amorphous Si90B10 oxynitride with 68% N by r2SCAN+rVV10 (remark: a learned potential made the glass) -> mean Born charge of B 2.10 e, mean Born charge of N -2.29 e, mean Born charge of O -1.91 e, mean Born charge of Si 3.27 e
amorphous Se₅₃As₂₁In₁₇Te₉ by r2SCAN+rVV10 (remark: a learned potential made the glass) -> ρ 5.12 g/cc
amorphous S₅₀Sb₂₃Se₂₀Ge₇ by r2SCAN+rVV10 (remark: a learned potential made the glass; this method failed its lab check; its conductivities tend to be low) -> Allen–Feldman κ at 600 K 0.156 W/mK
amorphous Y₂O₃-HfO₂ (molar ratio 86.9:13.1) by DFT-r2SCAN (remark: a learned potential made the glass) -> static dielectric constant 19.521